AlMo4N5 [P63/mmc]; r²SCAN; volumetric mass density: 8.22 g/cm³; ΔE vs. competing phases: 195 meV atom⁻¹; cohesive energy E_c: 5.57 eV/atom; DOS(E_F): 0.42 per eV per atom
BaTi2Te4 [P2/m]; optB88-vdW; volumetric mass density: 5.38 g/cm³; ΔE vs. competing phases: 124 meV atom⁻¹; DOS(E_F): 0.49 per eV per atom
BiAuO(SO4) [P-421m]; r2SCAN+rVV10; volumetric mass density: 7.33 g/cm³; ΔE vs. competing phases: 293 meV atom⁻¹; cohesive energy E_c: 3.94 eV/atom
W2S5 [R3m]; r2SCAN+rVV10; volumetric mass density: 6.17 g/cm³; ΔE vs. competing phases: 198 meV atom⁻¹; cohesive energy E_c: 5.18 eV/atom
In2MoO3 [P3]; r²SCAN; volumetric mass density: 6.80 g/cm³; ΔE vs. competing phases: 45 meV atom⁻¹; cohesive energy E_c: 4.69 eV/atom; DOS(E_F): 0.14 per eV per atom
MoMnRu6 [P-6m2]; r2SCAN+rVV10; volumetric mass density: 11.54 g/cm³; ΔE vs. competing phases: 41 meV atom⁻¹; cohesive energy E_c: 6.22 eV/atom; DOS(E_F): 0.62 per eV per atom
Co2Sb2Se5 [Pmn21]; r2SCAN+rVV10; volumetric mass density: 6.85 g/cm³; ΔE vs. competing phases: 99 meV atom⁻¹; cohesive energy E_c: 3.46 eV/atom; DOS(E_F): 0.39 per eV per atom
Mo9Ge7 [I-42m], NSP calculation; r²SCAN; volumetric mass density: 9.46 g/cm³; cohesive energy E_c: 4.86 eV/atom; DOS(E_F): 0.648 per eV per atom
Ge2TeS6 [Cmmm]; r2SCAN+rVV10; volumetric mass density: 3.41 g/cm³; ΔE vs. competing phases: 143 meV atom⁻¹; cohesive energy E_c: 3.36 eV/atom; DOS(E_F): 0.36 per eV per atom
PdS2O7 (palladium(II) disulfate) [P21/c]; vdW-DF-cx; volumetric mass density: 3.03 g/cm³; ΔE vs. competing phases: 42 meV atom⁻¹
NbIn5 [Cmcm], NSP calculation; r²SCAN; volumetric mass density: 7.46 g/cm³; cohesive energy E_c: 3.11 eV/atom; DOS(E_F): 0.373 per eV per atom
HgCdTeSe [R3m]; r2SCAN+rVV10; volumetric mass density: 6.83 g/cm³; ΔE vs. competing phases: 41 meV atom⁻¹; cohesive energy E_c: 2.22 eV/atom
CaMn3Ge [I4/mmm]; r²SCAN; volumetric mass density: 4.89 g/cm³; ΔE vs. competing phases: 9 meV atom⁻¹; cohesive energy E_c: 3.49 eV/atom; DOS(E_F): 0.29 per eV per atom
ordered Sr0.5Ca3.5V3O7 [R-3]; r2SCAN+U; volumetric mass density: 4.38 g/cm³; ΔE vs. competing phases: 66 meV atom⁻¹
RuNb3O10 [I4/mmm]; r²SCAN; volumetric mass density: 4.64 g/cm³; ΔE vs. competing phases: 55 meV atom⁻¹; cohesive energy E_c: 6.23 eV/atom
Ca2Ga(CN2)2N [Cm]; r²SCAN; volumetric mass density: 3.01 g/cm³; ΔE vs. competing phases: 56 meV atom⁻¹; cohesive energy E_c: 5.51 eV/atom
AgV2O5 [Pnma]; r2SCAN+U; volumetric mass density: 4.36 g/cm³; ΔE vs. competing phases: 11 meV atom⁻¹
Sr3O2(SO4) [P-1]; r²SCAN; volumetric mass density: 4.42 g/cm³; ΔE vs. competing phases: 47 meV atom⁻¹; cohesive energy E_c: 5.14 eV/atom
AgGaSiO5 [P4/nmm]; r²SCAN; volumetric mass density: 5.05 g/cm³; ΔE vs. competing phases: 324 meV atom⁻¹; cohesive energy E_c: 4.60 eV/atom; DOS(E_F): 0.22 per eV per atom
AlRhZrO5 [P21/c]; r²SCAN; volumetric mass density: 6.01 g/cm³; ΔE vs. competing phases: 77 meV atom⁻¹; cohesive energy E_c: 6.27 eV/atom
Ba2MgIrO6 [P63mc]; r²SCAN; volumetric mass density: 7.05 g/cm³; ΔE vs. competing phases: 35 meV atom⁻¹; cohesive energy E_c: 5.27 eV/atom
W2NiC2 [P63/mmc]; r²SCAN; volumetric mass density: 13.30 g/cm³; ΔE vs. competing phases: 284 meV atom⁻¹; cohesive energy E_c: 7.02 eV/atom; DOS(E_F): 0.36 per eV per atom
AgMo(PO4)F2 [P212121]; r2SCAN+rVV10; volumetric mass density: 4.94 g/cm³; ΔE vs. competing phases: 72 meV atom⁻¹; cohesive energy E_c: 4.96 eV/atom
brookite (titanium(IV) oxide); r²SCAN; volumetric mass density: 4.12 g/cm³; ΔE vs. competing phases: -146 meV atom⁻¹; cohesive energy E_c: 6.78 eV/atom [experimental value: density 4133 kg/m³ (brookite, theoretical (X-ray) density); TiO2 (rutile, P42/mnm): cohesive energy 6.63 eV per atom]